Computed values

Crystal, System, Method, Remark, Result
interstitial H at the coincidence interface of NiAl(110) with bcc Ta(110), "one solute atom per 0.70 nm², matched at 2:3 surface cells, rotated by 0°, Ta strained by 0.1% and 0.1%", RPBE, "the same calculation in r2SCAN missed its lab check; an idealized interface, with no sites tried inside the Ta; the conductor would break within itself first", "solute-induced change in the work of separation per solute atom in the Rice-Wang model, solute on the NiAl side after fracture (negative = embrittling) -0.07 eV"
wet-etch step in which aqueous OH⁻ breaks the Ge-Si bond of the SiGe cluster model GeH(GeH3)2-SiH3, "3 further explicit waters, etchant at 1 mol/L, direct path with no adduct", ωB97M-V/C-PCM//B3LYP-D4, this method missed its lab check; the change with temperature is unreliable; ωB97M-V's barriers for Ge and SiGe are far above those from measured etch rates, log10(k_Eyring/s⁻¹) per bond at 80 °C with 1 mol/L etchant -6.5